{"formula": "gaseous La(CF3)2", "case": "name: bis(trifluoromethyl)lanthanum", "xc": "G0W0@ωB97X-D3(BJ)//ωB97X-D3(BJ)", "remark": "not checked against measurements", "binding energy of the occupied level numbered 1 from the HOMO, degenerate sets counted once [eV]": 6.1, "binding energy of the occupied level numbered 2 from the HOMO, degenerate sets counted once [eV]": 10.6, "binding energy of the occupied level numbered 3 from the HOMO, degenerate sets counted once [eV]": 14.5, "binding energy of the occupied level numbered 4 from the HOMO, degenerate sets counted once [eV]": 14.9, "binding energy of the occupied level numbered 5 from the HOMO, degenerate sets counted once [eV]": 15.4, "binding energy of the occupied level numbered 6 from the HOMO, degenerate sets counted once [eV]": 15.8}
{"formula": "AlAs", "sg": "F-43m", "case": "[110] compression with full transverse and shear relaxation", "xc": "r2SCAN", "Al-As bond length (most elongated or least shortened bond) under a compressive strain of 10% [Å]": 2.443, "Al-As bond length (most elongated or least shortened bond) under a compressive strain of 12% [Å]": 2.438}